Relaxed structures from a DFT study of Ti substituting for Si at the coincidence interface of tetragonal WSi2(110) with Ta-terminated WC-type TaN(0001)

They can include metastable forms and reference structures, such as a clean host or a free molecule. Learned potentials proposed many of the starting structures, and made any amorphous part.

A periodic cell (N27Si47Ta36TiW24), relaxed in r2SCAN with the first 30 atoms held:
135
Lattice="9.0291 0 0 4.4596 7.8509 0 -0.1231 0.2119 24.719" pbc="T T T"
Si 3.441 1.453 0.026
Si 12.507 6.702 0.018
N 5.983 5.327 20.612
N 1.55 2.692 20.703
N 4.555 2.67 20.68
N 7.56 2.696 20.681
N 3.017 5.288 20.718
N 9.033 5.284 20.68
N 4.517 7.924 20.723
N 7.547 7.917 20.694
N 10.522 7.92 20.73
Ta 7.423 4.5 22.035
Ta 6.108 1.781 22.132
Ta 4.52 4.399 22.071
Ta 9.045 6.99 22.148
Ta 6.052 7.072 22.096
Ta 3.102 1.817 22.225
Ta 9.1 1.89 22.154
Ta 10.508 4.349 22.18
Ta 12.052 7.009 22.234
Si 5.632 5.585 24.294
Si 10.167 2.918 24.442
Si 5.564 3.06 24.399
Si 10.132 5.704 24.447
Si 7.736 6.951 24.427
W 5.571 0.404 24.542
Si 7.836 1.638 24.463
W 3.317 4.338 24.533
W 1.064 0.369 24.561
W 7.966 4.25 24.55
Si 6.853 3.448 2.023
Si 4.581 4.753 2.046
Si 2.316 0.812 2.12
Si 6.846 0.832 2.06
W 9.107 2.124 2.079
W 4.6 2.151 2.075
Si 2.322 3.45 2.058
Si 9.089 4.748 2.051
W 6.826 6.053 2.06
W 11.321 6.06 2.086
Si 4.571 7.373 2.122
Si 9.062 7.368 2.061
W 1.21 0.171 4.348
W 5.72 0.176 4.334
Si 3.47 1.492 4.345
Si 7.981 1.493 4.335
Si 10.207 2.787 4.335
W 3.441 4.101 4.33
W 7.955 4.1 4.333
Si 5.7 5.408 4.329
Si 7.926 6.706 4.325
Si 5.706 2.791 4.35
Si 10.204 5.41 4.354
Si 12.436 6.71 4.352
Si 2.317 0.829 6.627
Si 6.838 0.829 6.599
W 4.575 2.135 6.604
W 9.089 2.139 6.609
Si 2.307 3.448 6.595
Si 6.839 3.45 6.613
Si 4.542 4.748 6.599
Si 9.062 4.746 6.618
W 6.804 6.065 6.588
W 11.317 6.066 6.604
Si 4.543 7.381 6.613
Si 9.063 7.377 6.602
W 1.179 0.17 8.839
W 3.414 4.101 8.844
Si 5.683 5.416 8.828
W 5.731 0.168 8.865
Si 3.444 1.484 8.903
Si 7.956 1.491 8.914
Si 5.693 2.786 8.877
Si 10.215 2.779 8.931
W 7.934 4.116 8.859
Si 10.19 5.402 8.895
Si 7.885 6.718 8.853
Si 12.438 6.723 8.896
Si 4.545 4.801 10.916
Si 8.99 7.37 10.927
W 4.586 2.118 11.114
W 9.001 2.28 11.124
W 6.747 6.002 11.131
W 11.334 6.033 11.146
Si 6.745 3.473 11.217
Si 9.024 4.85 11.245
Ti 2.245 0.816 11.275
Si 6.845 0.756 11.251
Si 2.414 3.425 11.267
Si 4.52 7.444 11.449
Ta 4.551 4.468 13.438
Ta 6.124 1.873 13.54
Ta 7.649 4.41 13.531
Ta 10.475 4.45 13.517
Ta 9.033 7.128 13.456
Ta 9.128 1.657 13.632
Ta 3.097 1.873 13.604
Ta 6.05 7.025 13.627
Ta 12.003 7.062 13.621
N 1.543 2.686 15.009
N 4.585 2.695 14.972
N 7.593 2.683 15.015
N 3.022 5.31 14.969
N 6.059 5.297 14.981
N 9.065 5.319 14.988
N 7.541 7.935 15.017
N 10.53 7.941 15.006
N 4.527 7.868 15.076
Ta 3.06 1.82 16.427
Ta 6.076 1.82 16.413
Ta 9.082 1.808 16.443
Ta 4.548 4.431 16.38
Ta 7.56 4.428 16.395
Ta 10.567 4.429 16.403
Ta 6.039 7.04 16.436
Ta 12.048 7.041 16.442
Ta 9.042 7.056 16.399
N 4.555 2.686 17.839
N 7.566 2.684 17.845
N 3.028 5.302 17.845
N 6.037 5.297 17.825
N 9.056 5.308 17.834
N 1.55 2.687 17.862
N 4.511 7.918 17.87
N 7.538 7.925 17.854
N 10.536 7.918 17.855
Ta 4.53 4.432 19.247
Ta 7.541 4.432 19.245
Ta 3.059 1.812 19.295
Ta 6.067 1.813 19.276
Ta 9.071 1.811 19.296
Ta 10.556 4.433 19.286
Ta 9.038 7.042 19.278
Ta 12.042 7.047 19.308
Ta 6.02 7.053 19.267

A periodic cell (N27Si47Ta36TiW24), relaxed in r2SCAN with the first 30 atoms held:
135
Lattice="9.0291 0 0 4.4596 7.8509 0 -0.1231 0.2119 24.719" pbc="T T T"
Si 3.441 1.453 0.026
Si 12.507 6.702 0.018
N 5.983 5.327 20.612
N 1.55 2.692 20.703
N 4.555 2.67 20.68
N 7.56 2.696 20.681
N 3.017 5.288 20.718
N 9.033 5.284 20.68
N 4.517 7.924 20.723
N 7.547 7.917 20.694
N 10.522 7.92 20.73
Ta 7.423 4.5 22.035
Ta 6.108 1.781 22.132
Ta 4.52 4.399 22.071
Ta 9.045 6.99 22.148
Ta 6.052 7.072 22.096
Ta 3.102 1.817 22.225
Ta 9.1 1.89 22.154
Ta 10.508 4.349 22.18
Ta 12.052 7.009 22.234
Si 5.632 5.585 24.294
Si 10.167 2.918 24.442
Si 5.564 3.06 24.399
Si 10.132 5.704 24.447
Si 7.736 6.951 24.427
W 5.571 0.404 24.542
Si 7.836 1.638 24.463
W 3.317 4.338 24.533
W 1.064 0.369 24.561
W 7.966 4.25 24.55
Si 6.86 3.439 2.022
Si 4.588 4.744 2.045
Si 2.324 0.803 2.121
Si 6.853 0.822 2.061
W 4.607 2.141 2.075
W 9.114 2.115 2.079
Si 2.329 3.441 2.058
Si 9.097 4.738 2.052
W 6.834 6.044 2.059
W 11.328 6.051 2.087
Si 4.579 7.364 2.123
Si 9.069 7.359 2.06
W 1.224 0.151 4.348
W 5.736 0.158 4.336
Si 3.484 1.475 4.346
Si 7.994 1.475 4.333
Si 5.72 2.773 4.349
Si 10.219 2.768 4.338
W 3.454 4.085 4.329
W 7.968 4.082 4.333
Si 5.713 5.39 4.327
Si 7.94 6.688 4.325
Si 10.218 5.392 4.355
Si 12.451 6.693 4.352
Si 2.333 0.802 6.617
Si 6.86 0.806 6.603
W 4.594 2.114 6.596
W 9.109 2.11 6.608
Si 2.329 3.422 6.592
Si 6.856 3.419 6.618
Si 4.564 4.721 6.596
Si 9.077 4.715 6.613
W 6.82 6.037 6.588
W 11.338 6.036 6.61
Si 4.559 7.356 6.626
Si 9.084 7.357 6.603
Si 5.707 5.399 8.836
Si 7.93 6.67 8.825
W 1.236 0.157 8.852
W 5.737 0.155 8.855
Si 3.464 1.45 8.886
Si 5.72 2.747 8.89
Si 10.233 2.773 8.901
W 3.446 4.046 8.852
W 7.954 4.07 8.863
Si 10.211 5.375 8.88
Si 12.455 6.683 8.913
Si 7.998 1.436 8.966
Si 4.582 4.764 10.915
Si 9.023 7.326 10.912
W 4.582 2.06 11.138
W 9.126 2.275 11.138
W 6.83 5.996 11.113
W 11.311 5.993 11.123
Si 2.421 3.407 11.24
Si 6.776 3.423 11.23
Si 9.039 4.809 11.237
Si 2.324 0.706 11.301
Si 6.834 0.727 11.329
Ti 4.526 7.404 11.321
Ta 4.515 4.51 13.432
Ta 7.626 4.426 13.531
Ta 10.472 4.434 13.513
Ta 9.07 7.12 13.453
Ta 3.024 1.877 13.563
Ta 6.047 1.897 13.577
Ta 6.093 7.096 13.614
Ta 11.99 7.086 13.636
Ta 9.075 1.685 13.651
N 1.528 2.704 15.017
N 4.546 2.696 14.972
N 7.564 2.7 15.015
N 3.018 5.317 14.97
N 6.037 5.323 14.967
N 9.056 5.326 14.979
N 7.542 7.965 15.014
N 10.517 7.955 15.023
N 4.51 7.881 15.079
Ta 3.049 1.832 16.421
Ta 6.059 1.831 16.421
Ta 9.067 1.818 16.447
Ta 4.535 4.443 16.376
Ta 7.543 4.444 16.392
Ta 10.557 4.441 16.403
Ta 6.027 7.055 16.431
Ta 9.034 7.067 16.4
Ta 12.037 7.053 16.447
N 4.544 2.694 17.841
N 7.557 2.694 17.848
N 3.021 5.309 17.846
N 6.028 5.306 17.822
N 9.046 5.316 17.831
N 1.544 2.695 17.863
N 4.504 7.924 17.874
N 7.531 7.933 17.85
N 10.527 7.924 17.858
Ta 4.526 4.436 19.246
Ta 7.537 4.437 19.243
Ta 3.055 1.815 19.294
Ta 6.062 1.817 19.278
Ta 9.067 1.815 19.297
Ta 10.551 4.436 19.286
Ta 9.033 7.046 19.278
Ta 6.016 7.057 19.266
Ta 12.039 7.051 19.31

A periodic cell (N27Si47Ta36TiW24), relaxed in r2SCAN with the first 30 atoms held:
135
Lattice="9.0291 0 0 4.4596 7.8509 0 -0.1231 0.2119 24.719" pbc="T T T"
Si 3.441 1.453 0.026
Si 12.507 6.702 0.018
N 5.983 5.327 20.612
N 1.55 2.692 20.703
N 4.555 2.67 20.68
N 7.56 2.696 20.681
N 3.017 5.288 20.718
N 9.033 5.284 20.68
N 4.517 7.924 20.723
N 7.547 7.917 20.694
N 10.522 7.92 20.73
Ta 7.423 4.5 22.035
Ta 6.108 1.781 22.132
Ta 4.52 4.399 22.071
Ta 9.045 6.99 22.148
Ta 6.052 7.072 22.096
Ta 3.102 1.817 22.225
Ta 9.1 1.89 22.154
Ta 10.508 4.349 22.18
Ta 12.052 7.009 22.234
Si 5.632 5.585 24.294
Si 10.167 2.918 24.442
Si 5.564 3.06 24.399
Si 10.132 5.704 24.447
Si 7.736 6.951 24.427
W 5.571 0.404 24.542
Si 7.836 1.638 24.463
W 3.317 4.338 24.533
W 1.064 0.369 24.561
W 7.966 4.25 24.55
Si 6.862 3.447 2.022
Si 9.1 4.746 2.049
Si 4.591 4.752 2.044
Si 2.327 0.811 2.121
Si 6.856 0.831 2.059
W 4.61 2.149 2.073
W 9.118 2.124 2.077
Si 2.333 3.449 2.059
W 6.836 6.052 2.058
W 11.331 6.058 2.086
Si 4.581 7.372 2.122
Si 9.072 7.367 2.06
W 5.74 0.174 4.329
Si 3.49 1.49 4.348
Si 7.999 1.491 4.329
Si 5.724 2.789 4.347
Si 10.226 2.786 4.332
W 3.46 4.099 4.325
W 7.974 4.097 4.331
Si 5.718 5.405 4.326
Si 7.944 6.703 4.319
W 1.228 0.17 4.35
Si 10.225 5.409 4.356
Si 12.456 6.708 4.352
Si 2.341 0.821 6.625
Si 6.871 0.828 6.594
W 4.601 2.137 6.599
W 9.118 2.135 6.606
Si 2.341 3.447 6.591
Si 6.861 3.447 6.615
Si 4.571 4.745 6.598
Si 9.087 4.744 6.612
W 6.825 6.059 6.578
W 11.35 6.059 6.605
Si 4.569 7.377 6.624
Si 9.09 7.373 6.591
W 5.736 0.16 8.807
Si 5.72 5.423 8.824
Si 7.935 6.703 8.818
W 1.24 0.175 8.876
Si 3.468 1.48 8.881
Si 8.012 1.505 8.92
Si 5.737 2.767 8.908
Si 10.248 2.792 8.887
W 3.456 4.094 8.853
W 7.968 4.122 8.861
Si 10.228 5.392 8.885
Si 12.463 6.746 8.935
Si 4.607 4.784 10.929
Si 9.079 7.364 10.907
W 4.579 2.099 11.139
W 9.15 2.279 11.106
W 6.807 6.037 11.113
Si 2.348 0.728 11.244
Si 2.436 3.441 11.232
Si 6.789 3.433 11.242
Si 9.046 4.841 11.242
W 11.369 5.996 11.161
Ti 6.905 0.787 11.262
Si 4.579 7.412 11.45
Ta 4.496 4.457 13.446
Ta 9.098 7.125 13.446
Ta 2.989 1.857 13.543
Ta 7.627 4.435 13.541
Ta 10.457 4.423 13.512
Ta 9.045 1.658 13.634
Ta 6.02 1.88 13.613
Ta 6.08 7.06 13.601
Ta 12.022 7.025 13.651
N 1.51 2.687 15.015
N 4.522 2.691 14.975
N 7.569 2.681 15.011
N 3.007 5.292 14.989
N 6.04 5.307 14.969
N 9.057 5.315 14.988
N 7.536 7.946 14.998
N 10.523 7.934 15.023
N 4.502 7.87 15.079
Ta 3.039 1.819 16.416
Ta 6.057 1.818 16.428
Ta 9.062 1.806 16.443
Ta 4.53 4.429 16.384
Ta 7.542 4.432 16.394
Ta 10.55 4.425 16.407
Ta 6.023 7.041 16.427
Ta 9.031 7.054 16.398
Ta 12.034 7.038 16.454
N 4.538 2.685 17.841
N 7.556 2.686 17.849
N 6.025 5.299 17.823
N 9.043 5.308 17.833
N 7.526 7.925 17.847
N 1.54 2.684 17.861
N 3.017 5.299 17.85
N 4.503 7.917 17.872
N 10.525 7.915 17.861
Ta 4.524 4.431 19.248
Ta 7.535 4.432 19.245
Ta 3.053 1.811 19.293
Ta 6.061 1.812 19.279
Ta 9.066 1.811 19.297
Ta 10.55 4.431 19.288
Ta 9.031 7.042 19.278
Ta 12.037 7.046 19.312
Ta 6.015 7.053 19.265

A periodic cell (N27Si47Ta36TiW24), relaxed in r2SCAN with the first 30 atoms held:
135
Lattice="9.0291 0 0 4.4596 7.8509 0 -0.1231 0.2119 24.719" pbc="T T T"
Si 3.441 1.453 0.026
Si 12.507 6.702 0.018
N 5.983 5.327 20.612
N 1.55 2.692 20.703
N 4.555 2.67 20.68
N 7.56 2.696 20.681
N 3.017 5.288 20.718
N 9.033 5.284 20.68
N 4.517 7.924 20.723
N 7.547 7.917 20.694
N 10.522 7.92 20.73
Ta 7.423 4.5 22.035
Ta 6.108 1.781 22.132
Ta 4.52 4.399 22.071
Ta 9.045 6.99 22.148
Ta 6.052 7.072 22.096
Ta 3.102 1.817 22.225
Ta 9.1 1.89 22.154
Ta 10.508 4.349 22.18
Ta 12.052 7.009 22.234
Si 5.632 5.585 24.294
Si 10.167 2.918 24.442
Si 5.564 3.06 24.399
Si 10.132 5.704 24.447
Si 7.736 6.951 24.427
W 5.571 0.404 24.542
Si 7.836 1.638 24.463
W 3.317 4.338 24.533
W 1.064 0.369 24.561
W 7.966 4.25 24.55
Si 6.874 3.437 2.024
Si 4.603 4.743 2.043
Si 9.112 4.737 2.049
Si 2.338 0.801 2.123
Si 6.867 0.821 2.06
W 4.621 2.14 2.074
W 9.13 2.114 2.079
Si 2.344 3.44 2.06
W 6.849 6.044 2.06
W 11.344 6.049 2.088
Si 4.593 7.362 2.122
Si 9.084 7.358 2.062
W 5.762 0.157 4.337
Si 3.511 1.471 4.347
Si 8.021 1.473 4.334
Si 5.747 2.771 4.346
Si 10.247 2.767 4.336
W 3.484 4.08 4.328
W 7.995 4.081 4.329
Si 5.741 5.388 4.327
Si 7.968 6.686 4.325
W 1.252 0.151 4.352
Si 10.247 5.39 4.354
Si 12.479 6.691 4.353
Si 2.371 0.797 6.623
Si 6.904 0.8 6.604
W 4.635 2.108 6.605
W 9.148 2.109 6.606
Si 2.372 3.42 6.59
Si 6.893 3.416 6.615
Si 4.605 4.723 6.596
Si 9.122 4.716 6.608
W 6.86 6.036 6.587
W 11.383 6.034 6.601
Si 9.13 7.348 6.61
Si 4.602 7.355 6.628
W 3.49 4.07 8.847
W 8.029 4.08 8.835
Si 5.771 5.375 8.839
Si 7.977 6.667 8.826
W 1.271 0.139 8.878
W 5.805 0.124 8.859
Si 3.521 1.436 8.883
Si 5.748 2.74 8.889
Si 10.302 2.763 8.883
Si 10.273 5.366 8.884
Si 12.515 6.695 8.908
Si 8.037 1.475 8.972
Si 4.679 4.698 10.925
Si 9.105 7.274 10.912
W 4.627 2.015 11.125
W 9.329 2.171 11.11
W 6.857 6.011 11.121
W 11.405 5.987 11.144
Si 2.424 0.669 11.221
Ti 6.939 3.256 11.225
Si 2.498 3.421 11.244
Si 9.08 4.778 11.27
Si 4.602 7.351 11.346
Si 6.931 0.695 11.416
Ta 4.505 4.436 13.439
Ta 2.93 1.847 13.522
Ta 10.471 4.427 13.527
Ta 9.06 7.118 13.456
Ta 8.925 1.742 13.632
Ta 5.984 1.841 13.623
Ta 7.619 4.454 13.573
Ta 12.009 7.02 13.628
Ta 6.011 7.101 13.571
N 1.478 2.687 15.001
N 4.501 2.701 14.97
N 7.51 2.712 15.041
N 2.987 5.309 14.988
N 6.023 5.32 14.961
N 9.046 5.32 15.001
N 10.497 7.93 15.029
N 7.498 7.956 14.983
N 4.481 7.891 15.061
Ta 3.021 1.827 16.405
Ta 6.034 1.825 16.434
Ta 9.041 1.818 16.443
Ta 4.512 4.439 16.379
Ta 7.524 4.446 16.408
Ta 10.535 4.434 16.409
Ta 12.02 7.049 16.447
Ta 6.004 7.052 16.415
Ta 9.013 7.062 16.399
N 4.523 2.692 17.84
N 3.006 5.308 17.849
N 6.01 5.308 17.823
N 9.032 5.315 17.837
N 7.513 7.93 17.841
N 1.527 2.689 17.858
N 7.541 2.691 17.855
N 4.491 7.923 17.867
N 10.512 7.92 17.861
Ta 4.517 4.435 19.247
Ta 7.527 4.436 19.248
Ta 3.046 1.814 19.289
Ta 6.054 1.815 19.28
Ta 9.059 1.814 19.296
Ta 10.544 4.435 19.288
Ta 9.025 7.045 19.278
Ta 12.031 7.05 19.31
Ta 6.008 7.057 19.262

A periodic cell (N27Si47Ta36TiW24), relaxed in r2SCAN with the first 30 atoms held:
135
Lattice="9.0291 0 0 4.4596 7.8509 0 -0.1231 0.2119 24.719" pbc="T T T"
Si 3.441 1.453 0.026
Si 12.507 6.702 0.018
N 5.983 5.327 20.612
N 1.55 2.692 20.703
N 4.555 2.67 20.68
N 7.56 2.696 20.681
N 3.017 5.288 20.718
N 9.033 5.284 20.68
N 4.517 7.924 20.723
N 7.547 7.917 20.694
N 10.522 7.92 20.73
Ta 7.423 4.5 22.035
Ta 6.108 1.781 22.132
Ta 4.52 4.399 22.071
Ta 9.045 6.99 22.148
Ta 6.052 7.072 22.096
Ta 3.102 1.817 22.225
Ta 9.1 1.89 22.154
Ta 10.508 4.349 22.18
Ta 12.052 7.009 22.234
Si 5.632 5.585 24.294
Si 10.167 2.918 24.442
Si 5.564 3.06 24.399
Si 10.132 5.704 24.447
Si 7.736 6.951 24.427
W 5.571 0.404 24.542
Si 7.836 1.638 24.463
W 3.317 4.338 24.533
W 1.064 0.369 24.561
W 7.966 4.25 24.55
Si 6.841 3.444 2.02
Si 4.569 4.748 2.046
Si 2.305 0.808 2.119
Si 6.834 0.827 2.06
W 4.588 2.146 2.076
W 9.094 2.119 2.077
Si 2.311 3.446 2.055
Si 9.078 4.744 2.052
W 6.814 6.048 2.058
W 11.31 6.056 2.084
Si 4.559 7.37 2.123
Si 9.05 7.364 2.058
W 5.699 0.167 4.331
Si 3.448 1.483 4.345
Si 7.957 1.484 4.327
Si 10.185 2.779 4.33
W 3.419 4.093 4.325
W 7.933 4.09 4.331
Si 5.678 5.4 4.322
Si 7.905 6.698 4.323
W 1.187 0.164 4.351
Si 5.682 2.781 4.351
Si 10.183 5.402 4.35
Si 12.415 6.702 4.355
Si 2.282 0.815 6.63
Si 6.803 0.813 6.594
W 4.541 2.119 6.604
W 9.055 2.123 6.605
Si 2.274 3.433 6.585
Si 6.799 3.44 6.611
Si 4.516 4.737 6.588
Si 9.028 4.737 6.612
W 6.772 6.058 6.578
W 11.285 6.054 6.605
Si 4.515 7.368 6.625
Si 9.031 7.365 6.598
W 3.4 4.087 8.795
Si 5.643 5.407 8.823
Si 7.854 6.689 8.825
W 1.148 0.157 8.889
W 5.674 0.154 8.863
Si 3.382 1.485 8.926
Si 7.907 1.469 8.889
Si 5.658 2.761 8.884
Si 10.13 2.786 8.883
W 7.871 4.103 8.851
Si 10.156 5.369 8.908
Si 12.4 6.712 8.897
Si 4.482 4.729 10.91
Si 8.959 7.31 10.925
W 8.923 2.216 11.074
W 6.732 6.013 11.117
Si 6.787 0.708 11.243
W 4.553 2.04 11.161
Ti 2.27 3.316 11.194
Si 6.694 3.465 11.228
W 11.296 6.012 11.152
Si 9.018 4.795 11.265
Si 2.25 0.713 11.385
Si 4.517 7.376 11.356
Ta 4.561 4.457 13.435
Ta 6.178 1.873 13.534
Ta 7.641 4.44 13.547
Ta 9.085 7.106 13.461
Ta 9.221 1.72 13.618
Ta 3.133 1.843 13.62
Ta 10.497 4.446 13.575
Ta 6.081 7.044 13.606
Ta 12.061 7.086 13.597
N 1.594 2.712 15.042
N 4.607 2.7 14.971
N 7.631 2.691 15.003
N 3.045 5.323 14.968
N 6.082 5.315 14.983
N 9.077 5.33 15.002
N 7.576 7.936 15.019
N 10.569 7.95 14.996
N 4.554 7.891 15.064
Ta 3.083 1.825 16.436
Ta 6.097 1.828 16.407
Ta 9.105 1.819 16.44
Ta 4.568 4.44 16.378
Ta 7.576 4.438 16.399
Ta 10.587 4.443 16.422
Ta 6.055 7.051 16.431
Ta 9.064 7.064 16.404
Ta 12.071 7.053 16.434
N 4.572 2.692 17.84
N 7.581 2.689 17.844
N 3.044 5.312 17.848
N 6.049 5.305 17.825
N 9.068 5.315 17.839
N 1.565 2.692 17.87
N 4.525 7.925 17.867
N 7.551 7.929 17.855
N 10.551 7.924 17.852
Ta 4.538 4.435 19.247
Ta 7.548 4.435 19.246
Ta 3.067 1.814 19.297
Ta 6.075 1.816 19.274
Ta 9.079 1.814 19.296
Ta 10.563 4.436 19.291
Ta 9.045 7.046 19.279
Ta 6.027 7.056 19.267
Ta 12.05 7.051 19.307

A periodic cell (N27Si47Ta36TiW24), relaxed in r2SCAN with the first 30 atoms held:
135
Lattice="9.0291 0 0 4.4596 7.8509 0 -0.1231 0.2119 24.719" pbc="T T T"
Si 3.441 1.453 0.026
Si 12.507 6.702 0.018
N 5.983 5.327 20.612
N 1.55 2.692 20.703
N 4.555 2.67 20.68
N 7.56 2.696 20.681
N 3.017 5.288 20.718
N 9.033 5.284 20.68
N 4.517 7.924 20.723
N 7.547 7.917 20.694
N 10.522 7.92 20.73
Ta 7.423 4.5 22.035
Ta 6.108 1.781 22.132
Ta 4.52 4.399 22.071
Ta 9.045 6.99 22.148
Ta 6.052 7.072 22.096
Ta 3.102 1.817 22.225
Ta 9.1 1.89 22.154
Ta 10.508 4.349 22.18
Ta 12.052 7.009 22.234
Si 5.632 5.585 24.294
Si 10.167 2.918 24.442
Si 5.564 3.06 24.399
Si 10.132 5.704 24.447
Si 7.736 6.951 24.427
W 5.571 0.404 24.542
Si 7.836 1.638 24.463
W 3.317 4.338 24.533
W 1.064 0.369 24.561
W 7.966 4.25 24.55
Si 6.887 3.392 2.022
Si 4.615 4.699 2.043
Si 9.126 4.691 2.049
Si 2.352 0.754 2.121
Si 6.879 0.777 2.061
W 4.633 2.096 2.075
W 9.142 2.068 2.079
Si 2.357 3.396 2.059
W 6.86 6 2.059
W 11.357 6.004 2.088
Si 4.607 7.315 2.123
Si 9.095 7.314 2.057
W 5.786 0.07 4.334
Si 3.535 1.386 4.345
Si 8.045 1.388 4.333
Si 5.77 2.685 4.346
Si 10.272 2.683 4.334
W 3.506 3.996 4.33
W 8.02 3.995 4.327
Si 5.766 5.302 4.327
Si 7.992 6.6 4.322
W 1.275 0.065 4.352
Si 10.269 5.304 4.352
Si 12.502 6.605 4.353
Si 2.414 0.674 6.622
Si 6.934 0.674 6.597
W 4.672 1.983 6.6
W 9.186 1.983 6.607
Si 2.404 3.293 6.593
Si 6.93 3.294 6.603
Si 4.638 4.592 6.598
Si 9.158 4.591 6.618
W 6.901 5.908 6.585
W 11.41 5.911 6.606
Si 4.641 7.228 6.618
Si 9.158 7.226 6.602
W 3.544 3.889 8.842
W 8.047 3.892 8.834
Si 5.808 5.213 8.822
Si 8.027 6.487 8.846
Si 3.565 1.286 8.898
Si 8.088 1.277 8.911
Si 5.822 2.587 8.892
Si 10.324 2.608 8.929
Si 10.313 5.212 8.9
Si 12.557 6.521 8.88
W 5.793 7.81 8.858
W 10.301 7.845 8.865
Si 4.733 4.488 10.907
Si 9.164 7.073 10.919
W 9.325 1.766 11.109
W 4.709 1.913 11.148
W 6.872 5.793 11.128
W 11.465 5.837 11.12
Si 2.534 0.489 11.234
Si 4.676 7.057 11.218
Si 6.946 0.604 11.268
Si 2.515 3.287 11.291
Ti 9.176 4.434 11.261
Si 7.016 3.141 11.432
Ta 4.503 4.531 13.434
Ta 2.96 1.851 13.519
Ta 9.056 7.105 13.453
Ta 5.989 7.26 13.53
Ta 5.986 1.888 13.615
Ta 8.904 2.031 13.642
Ta 10.546 4.533 13.598
Ta 7.475 4.573 13.63
Ta 12.042 7.181 13.552
N 6.039 0.139 15.01
N 0.014 0.174 15.022
N 3.035 0.164 14.985
N 1.488 2.774 15.011
N 4.498 2.759 14.969
N 2.997 5.41 14.97
N 5.989 5.413 14.981
N 9.018 5.388 15.017
N 7.464 2.811 15.07
Ta 3.015 1.885 16.404
Ta 6.018 1.884 16.434
Ta 9.032 1.887 16.444
Ta 4.5 4.506 16.379
Ta 7.506 4.514 16.433
Ta 10.528 4.499 16.426
Ta 5.989 7.126 16.401
Ta 9.005 7.116 16.398
Ta 12.016 7.12 16.424
N 4.516 2.734 17.839
N 3.003 5.357 17.846
N 5.998 5.359 17.826
N 9.027 5.359 17.849
N 7.505 7.973 17.839
N 1.523 2.73 17.862
N 7.533 2.73 17.859
N 4.484 7.967 17.858
N 10.508 7.96 17.855
Ta 4.513 4.461 19.246
Ta 3.043 1.835 19.29
Ta 6.051 1.837 19.28
Ta 9.057 1.836 19.296
Ta 7.523 4.46 19.254
Ta 10.542 4.458 19.291
Ta 6.004 7.08 19.26
Ta 9.023 7.068 19.278
Ta 12.029 7.074 19.304

A periodic cell (N27Si47Ta36TiW24), relaxed in r2SCAN with the first 30 atoms held:
135
Lattice="9.0291 0 0 4.4596 7.8509 0 -0.1231 0.2119 24.719" pbc="T T T"
Si 3.441 1.453 0.026
Si 12.507 6.702 0.018
N 5.983 5.327 20.612
N 1.55 2.692 20.703
N 4.555 2.67 20.68
N 7.56 2.696 20.681
N 3.017 5.288 20.718
N 9.033 5.284 20.68
N 4.517 7.924 20.723
N 7.547 7.917 20.694
N 10.522 7.92 20.73
Ta 7.423 4.5 22.035
Ta 6.108 1.781 22.132
Ta 4.52 4.399 22.071
Ta 9.045 6.99 22.148
Ta 6.052 7.072 22.096
Ta 3.102 1.817 22.225
Ta 9.1 1.89 22.154
Ta 10.508 4.349 22.18
Ta 12.052 7.009 22.234
Si 5.632 5.585 24.294
Si 10.167 2.918 24.442
Si 5.564 3.06 24.399
Si 10.132 5.704 24.447
Si 7.736 6.951 24.427
W 5.571 0.404 24.542
Si 7.836 1.638 24.463
W 3.317 4.338 24.533
W 1.064 0.369 24.561
W 7.966 4.25 24.55
Si 6.863 3.447 2.025
Si 4.59 4.751 2.043
Si 2.326 0.81 2.125
Si 6.857 0.831 2.061
W 9.117 2.123 2.086
W 4.607 2.15 2.078
Si 2.329 3.447 2.054
Si 9.099 4.746 2.054
W 6.838 6.053 2.06
W 11.333 6.056 2.091
Si 4.582 7.372 2.125
Si 9.075 7.368 2.059
W 5.744 0.176 4.335
Si 7.999 1.491 4.342
Si 10.222 2.783 4.341
W 3.458 4.098 4.335
W 7.971 4.096 4.343
Si 5.719 5.405 4.315
Si 7.951 6.707 4.312
W 1.225 0.168 4.362
Si 3.491 1.487 4.351
Si 5.729 2.785 4.353
Si 10.224 5.41 4.358
Si 12.455 6.713 4.357
Si 4.535 4.726 6.55
W 6.872 6.088 6.545
Si 2.345 0.837 6.63
Si 6.872 0.828 6.609
W 4.603 2.122 6.61
W 9.111 2.132 6.622
Si 2.329 3.44 6.607
Si 9.105 4.741 6.617
W 11.341 6.068 6.615
Si 9.104 7.381 6.604
Si 6.849 3.466 6.652
Si 4.582 7.359 6.662
Ti 5.71 5.375 8.76
Si 7.924 6.699 8.844
W 1.229 0.219 8.911
W 5.751 0.166 8.881
Si 3.476 1.47 8.905
Si 7.994 1.484 8.944
Si 5.712 2.741 8.931
Si 10.231 2.787 8.919
W 3.423 4.068 8.889
W 8.013 4.088 8.884
Si 10.227 5.409 8.905
Si 12.454 6.723 8.952
Si 9.031 7.353 10.942
Si 4.572 4.809 10.953
W 9.109 2.271 11.143
W 6.798 6.048 11.145
W 4.592 2.065 11.166
Si 6.766 3.458 11.21
W 11.333 6.044 11.177
Si 2.32 0.741 11.265
Si 6.903 0.77 11.315
Si 2.42 3.429 11.258
Si 9.048 4.839 11.25
Si 4.556 7.427 11.391
Ta 3.002 1.857 13.544
Ta 7.62 4.419 13.534
Ta 10.455 4.43 13.511
Ta 4.506 4.459 13.45
Ta 9.061 7.095 13.463
Ta 6.051 1.876 13.566
Ta 12.005 7.049 13.626
Ta 6.052 7.063 13.598
Ta 9.056 1.67 13.656
N 1.513 2.687 15.009
N 4.54 2.682 14.963
N 7.565 2.683 15.012
N 3.007 5.304 14.976
N 6.035 5.307 14.965
N 9.05 5.31 14.984
N 7.528 7.946 14.995
N 10.516 7.934 15.01
N 4.504 7.865 15.082
Ta 3.041 1.818 16.414
Ta 6.056 1.818 16.417
Ta 9.062 1.806 16.447
Ta 4.529 4.429 16.383
Ta 7.539 4.431 16.393
Ta 10.551 4.427 16.404
Ta 6.021 7.04 16.427
Ta 12.034 7.039 16.446
Ta 9.028 7.055 16.398
N 4.54 2.684 17.837
N 7.553 2.685 17.846
N 3.017 5.3 17.846
N 6.024 5.298 17.822
N 9.043 5.308 17.83
N 7.526 7.925 17.845
N 1.54 2.685 17.86
N 4.501 7.916 17.87
N 10.524 7.916 17.855
Ta 4.524 4.431 19.247
Ta 7.535 4.432 19.244
Ta 3.053 1.811 19.292
Ta 6.06 1.812 19.276
Ta 9.066 1.811 19.297
Ta 10.549 4.432 19.286
Ta 9.031 7.042 19.277
Ta 12.037 7.046 19.31
Ta 6.015 7.053 19.265
